* amorphous In-Ga-Zn-O (In:Ga:Zn = 1:4:1), Ga atom (bonded to 5 O; to 4 O without the defect; 3.71 Å from the defect) at an O vacancy holding one H (charge -1; as H on metal; the missing O was bonded to 2 Ga; nearest metals Ga at 1.9 Å, Ga at 2.3 Å, Zn at 2.6 Å, Ga at 2.9 Å and Zn at 3.0 Å): HSE06 on r²SCAN geometries (remark: such values missed their lab check; a learned potential made the glass; metals trap two of the electrons, and in HSE06 such forms are almost never as stable as charge +1) C_Q(⁷¹Ga) 15.4 MHz